Sr2NiO2Cl2 [I4/mmm], spins alternating (110) planes by GGA-PBEsol -> density 4.710 g/cm³, mean distance to the nearest neighbour 2.403 Å
MgIn2ZrN4 [Pmm2, orthorhombic] by r²SCAN -> density 5.897 g/cm³, mean distance to the nearest neighbour 2.113 Å, lattice constant a 3.768 Å, lattice constant b 4.655 Å, lattice constant c 6.441 Å, mean distance from the Zr site to its 5 nearest neighbours 2.199 Å
MnIrCoSn [F-43m] by r²SCAN -> density 12.01 g/cm³, mean distance to the nearest neighbour 2.672 Å, lattice constant a 6.171 Å, mean distance from the Ir site to its 8 nearest neighbours 2.672 Å
NbCoCu4 [F-43m, cubic], +1.5% biaxial strain in the (001) plane by r²SCAN -> density 9.007 g/cm³, mean distance to the nearest neighbour 2.472 Å, shortest distance from Nb to its first shell of neighbours 2.744 Å, longest distance from Nb to its first shell of neighbours 2.897 Å, strain normal to the (001) plane -1.260 %
Zr2NiAu3 [P4mm] by r²SCAN -> density 13.03 g/cm³, mean distance to the nearest neighbour 2.785 Å, lattice constant a 3.503 Å, lattice constant c 8.640 Å, mean distance from the Ni site to its 10 nearest neighbours 2.818 Å
Ca2TeF2 [P-3m1, trigonal] by HSE06 -> density 3.873 g/cm³, mean distance to the nearest neighbour 2.441 Å, lattice constant a 4.175 Å, lattice constant c 6.979 Å, mean distance from the Te site to its 6 nearest neighbours 3.110 Å
Mo6SnPb [Pm-3, cubic], +0.75% biaxial strain in the (001) plane by r²SCAN -> density 10.99 g/cm³, mean distance to the nearest neighbour 2.613 Å, shortest distance from Sn to its first shell of neighbours 2.852 Å, longest distance from Sn to its first shell of neighbours 2.876 Å, strain normal to the (001) plane -0.514 %
Y2CoIr2Pd [C2/m, monoclinic] by r²SCAN (remark: not the ground state) -> density 11.48 g/cm³, mean distance to the nearest neighbour 2.702 Å, lattice constant a 8.662 Å, lattice constant b 5.434 Å, lattice constant c 5.265 Å, β of the conventional cell 121.8 °
CoNiAg2 [P-6m2] by r²SCAN -> density 9.778 g/cm³, mean distance to the nearest neighbour 2.692 Å, lattice constant a 2.692 Å, lattice constant c 18.04 Å, mean distance from the Ag site to its 12 nearest neighbours 2.716 Å
MgAu2SiS2TeSe [Cc, monoclinic] by r²SCAN -> density 6.005 g/cm³, mean distance to the nearest neighbour 2.352 Å, lattice constant a 11.49 Å, lattice constant b 8.077 Å, lattice constant c 8.548 Å, β of the conventional cell 90.84 °
Au2Cu3NiGa2 [Amm2, orthorhombic] by r²SCAN (remark: doubtful: two programs disagree under PBEsol) -> density 11.83 g/cm³
Nb4Ru5Cu [C2/m] by r²SCAN -> density 10.23 g/cm³, mean distance to the nearest neighbour 2.603 Å, lattice constant a 14.44 Å, lattice constant b 4.252 Å, lattice constant c 5.319 Å, β of the conventional cell 110.7 °
NbPt [R-3m, rhombohedral] by r²SCAN -> density 14.60 g/cm³, mean distance to the nearest neighbour 2.840 Å, lattice constant a 2.840 Å, lattice constant c 14.07 Å, shortest distance from Pt to another atom 2.840 Å
MoRu [Pm-3m, cubic] by r²SCAN -> density 10.95 g/cm³, mean distance to the nearest neighbour 2.687 Å, lattice constant a 3.103 Å, mean distance from the Mo site to its 8 nearest neighbours 2.687 Å
TaCo3Al2 [P4/mmm, tetragonal] by r²SCAN -> density 9.412 g/cm³, mean distance to the nearest neighbour 2.475 Å, lattice constant a 2.785 Å, lattice constant c 9.367 Å, mean distance from the Ta site to its 12 nearest neighbours 2.708 Å
CaY3Zn8 [R3m, rhombohedral] by r²SCAN -> density 6.056 g/cm³, mean distance to the nearest neighbour 2.862 Å, lattice constant a 5.438 Å, lattice constant c 26.65 Å, mean distance from the Zn site to its 6 nearest neighbours 2.719 Å
CuTiO3 [Pnma, orthorhombic] by r²SCAN -> density 5.313 g/cm³, mean distance to the nearest neighbour 1.924 Å, lattice constant a 5.257 Å, lattice constant b 7.282 Å, lattice constant c 5.206 Å, mean distance from the Cu site to its 8 nearest neighbours 2.365 Å
Ta2Al3 [I4/mmm, tetragonal] by r²SCAN -> density 8.929 g/cm³, mean distance to the nearest neighbour 2.822 Å, lattice constant a 2.822 Å, lattice constant c 20.68 Å, mean distance from the Al site to its 12 nearest neighbours 2.857 Å
ordered AuAlS1.5Te0.5 [C2, monoclinic] by HSE06 -> density 5.938 g/cm³, mean distance to the nearest neighbour 2.346 Å, lattice constant b 5.748 Å, lattice constant c 6.036 Å, β of the conventional cell 116.8 °
C8H18N2Te4 [C2/m, monoclinic] by r2SCAN+D3(BJ) -> density 2.390 g/cm³, mean distance to the nearest neighbour 1.229 Å, lattice constant a 17.19 Å, lattice constant b 7.196 Å, lattice constant c 7.425 Å, β of the conventional cell 99.08 °
AgCo [P4/mmm, tetragonal] by GGA-PBEsol -> density 10.14 g/cm³, mean distance to the nearest neighbour 2.635 Å, lattice constant a 2.635 Å, lattice constant c 3.932 Å, mean distance from the Co site to its 12 nearest neighbours 2.684 Å
BaMg2LaFe [Imma, orthorhombic], Imma order by r²SCAN -> density 4.504 g/cm³, mean distance to the nearest neighbour 2.760 Å, lattice constant a 7.296 Å, lattice constant b 10.72 Å, lattice constant c 7.178 Å
cubic CaF2, +1.5% biaxial strain in the (110) plane by HSE06 -> density 3.118 g/cm³, mean distance to the nearest neighbour 2.365 Å, shortest distance from Ca to its first shell of neighbours 2.365 Å, longest distance from Ca to its first shell of neighbours 2.399 Å, strain normal to the (110) plane -1.221 % [experiment: unstrained CaF2 (cubic, Fm-3m): density 3.18 g/cm³ (293 K)]
Ba2SnTiO6 [Fm-3m], -4.5% uniaxial strain along [110] by HSE06 -> density 6.869 g/cm³, mean distance to the nearest neighbour 2.122 Å, shortest distance from Sn to its first shell of neighbours 2.041 Å, longest distance from Sn to its first shell of neighbours 2.099 Å, mean transverse strain 1.204 %